Computed values

Q: What does DD-PBE0 on HSE06 geometries give for a B-site vacancy paired with a C substitutional on B in hexagonal boron nitride (at the measured lattice, charge 0, spin 1, about Cs symmetry, nucleus: B with 3 N at 1.40 to 1.45 Å, 1.4 Å from the atom with the most spin) (remark: not fully relaxed)?
A: The isotropic ¹¹B hyperfine coupling a is -4.41 MHz, the axial ¹¹B hyperfine coupling b (A∥ = a + 2b) is 3.52 MHz, the quadrupole coupling eQVzz/h of ¹¹B is 3.52 MHz and the net spin on the atom (in its Voronoi cell) is 0.006 electrons.